Simulation summary

Task: estimate the PBEsol ΔSCF on r2SCAN+rVV10 geometries result for a Cl atom (bonded to Si; one of 2 alike) of intact adsorbed SiCl4 on bare (110) face of RuAl (coverage 1.00 × 10¹⁴ cm⁻²) (remark: not checked against measurements; at best metastable, as a reacted form is lower; a charge-transfer final state, so the main line may lie higher).
Answer: chemical shift of the chlorine 2p3/2 binding energy relative to chlorine bonded to silicon in SiCl₄ vapour, corrected by adding the work function of the adsorbate-free surface -1.26 eV

Task: estimate the RPBE ΔSCF on r2SCAN+rVV10 geometries result for a Cl atom (bonded to Ti) of intact adsorbed TiCl4 on Ru(0001) surface with a 1/4 ML p(2×2) oxygen adlayer in hcp hollow sites (coverage 0.99 × 10¹⁴ cm⁻²) (remark: not checked against measurements; partly dissociated, with a bond stretched by over 18%; at best metastable, as a reacted form is lower; a bond of the surface opens).
Answer: chemical shift of the chlorine 2p3/2 binding energy relative to chlorine bonded to titanium in TiCl₄ vapour, corrected by adding the work function of the adsorbate-free surface -3.04 eV

Q: What does PBEsol ΔSCF on r2SCAN+rVV10 geometries give for a Cl atom (bonded to Cl, and to Ir of the surface) of intact adsorbed Cl2 on Ir(111), with a quarter layer of O in fcc hollows (2×2) (coverage 0.98 per nm²) (remark: not checked against measurements; at best metastable, as a reacted form is lower)?
A: The Cl 2p3/2 BE shift vs. Cl bound to Cl in Cl₂(g), with the adsorbate-free surface's work function added is -3.75 eV.

Task: estimate the r2SCAN ΔSCF on r2SCAN+rVV10 geometries result for a Cl atom (bonded to Al of the surface; accepting an H bond from F) of reacted HCl (split into Cl (on Al) and H (on F)) on AlN(0001), with three F for every four top Al atoms (coverage 1.00 per nm²) (remark: not checked against measurements; the slab has an unscreened polarization field; other products may be lower).
Answer: Cl 2p3/2 core-level shift with respect to H-bound Cl in gaseous HCl -1.72 eV, initial-state component of the Cl 2p3/2 binding energy shift with respect to Cl bound to H in gaseous HCl 0.55 eV and final-state contribution to the Cl 2p3/2 core-level shift relative to Cl bonded to H in gas-phase HCl -2.27 eV

Task: estimate the PBEsol ΔSCF on r2SCAN+rVV10 geometries result for a Cl atom (bonded to Si of the surface) of reacted SiCl4 (split into Cl3Si (on N and Si) and Cl (on Si)) on bare (0001) face of beta-Si₃N₄ (coverage 0.67 × 10¹⁴ cm⁻²) (remark: not checked against measurements; the surface is metastable, as it has a lower form; other products may be lower).
Answer: Cl 2p3/2 core-level shift with respect to Si-bound Cl in gaseous SiCl₄ -1.70 eV

Q: What does PBEsol ΔSCF on r2SCAN+rVV10 geometries give for a Cl atom (bonded to Zr, and to Ti of the surface; one of 4 alike) of intact adsorbed ZrCl4 on bare TiN(100) (coverage 0.86 per nm²) (remark: not checked against measurements)?
A: The chemical shift of the chlorine 2p3/2 binding energy relative to chlorine bonded to zirconium in ZrCl₄ vapour, corrected by adding the work function of the adsorbate-free surface is -3.72 eV.

Q: What does r2SCAN ΔSCF on r2SCAN+rVV10 geometries give for a Cl atom (in BCl2; bonded to B, and to Hf of the surface) of reacted BCl3 (split into BCl2 (on Hf and O) and Cl (on Hf)) on bare monoclinic HfO2(001) (coverage 0.95 per nm²) (remark: not checked against measurements; the surface is metastable, as it has a lower form; other products may be lower)?
A: The Cl 2p3/2 core-level shift with respect to B-bound Cl in gaseous BCl₃ is -1.68 eV, the initial-state component of the Cl 2p3/2 binding energy shift with respect to Cl bound to B in gaseous BCl₃ is -0.10 eV and the final-state contribution to the Cl 2p3/2 core-level shift relative to Cl bonded to B in gas-phase BCl₃ is -1.58 eV.

Q: What does HSE06 ΔSCF on r2SCAN+rVV10 geometries give for a Cl atom (in a molecule with no bond to the surface; bonded to Si; accepting an H bond from O; one of 3 alike) of intact adsorbed Si(nPr)Cl3 on amorphous SiO2 with 4.1 OH per nm² (coverage 0.69 per nm²) (remark: not checked against measurements; one small patch, and a learned potential made the glass; the surface is metastable, as it has a lower form)?
A: The core-level Cl 2p3/2 binding-energy shift (relative to Cl bonded to Si in gaseous Si(nPr)Cl3) is -0.25 eV.

Task: estimate the HSE06 ΔSCF on r2SCAN+rVV10 geometries result for a Cl atom (bonded to Hf; one of 2 alike) of intact adsorbed HfCl4 on bare InP(110) (coverage 0.68 per nm²) (remark: not checked against measurements).
Answer: Cl 2p3/2 core-level shift with respect to Hf-bound Cl in gaseous HfCl₄ -2.53 eV

Task: estimate the PBEsol ΔSCF on r2SCAN+rVV10 geometries result for a Cl atom (in Cl3MoO; bonded to Mo, and to Al of the surface; Cl-Mo 2.42 Å, Cl-surface Al 2.39 Å; one of 2 alike) of reacted MoOCl4 (split into Cl3MoO (on Al and Ni) and Cl (on Al and Ni)) on bare (110) face of NiAl (coverage 1.08 × 10¹⁴ cm⁻²) (remark: not checked against measurements; other products may be lower).
Answer: chemical shift of the chlorine 2p3/2 binding energy relative to chlorine bonded to molybdenum in MoOCl₄ vapour, corrected by adding the work function of the adsorbate-free surface -2.00 eV

Task: estimate the RPBE ΔSCF on r2SCAN+rVV10 geometries result for a Cl atom (bonded to Mo, and to Cu of the surface) of intact adsorbed MoO2Cl2 on bare Cu(111) slab (coverage 1.14 × 10¹⁴ cm⁻²) (remark: not checked against measurements; partly dissociated, with a bond stretched by over 18%; at best metastable, as a reacted form is lower).
Answer: chemical shift of the chlorine 2p3/2 binding energy relative to chlorine bonded to molybdenum in MoO₂Cl₂ vapour, corrected by adding the work function of the adsorbate-free surface -3.12 eV

Q: What does PBEsol ΔSCF on r2SCAN+rVV10 geometries give for a Cl atom (bonded to B, and to Zn of the surface) of intact adsorbed BCl3 on a-InGaZnO₄ functionalized with OH at 6.9 groups/nm² (coverage 0.86 × 10¹⁴ cm⁻²) (remark: not checked against measurements; one small patch, and a learned potential made the glass; the surface is metastable, as it has a lower form; a bond of the surface opens)?
A: The Cl 2p3/2 core-level shift with respect to B-bound Cl in gaseous BCl₃ is -2.92 eV.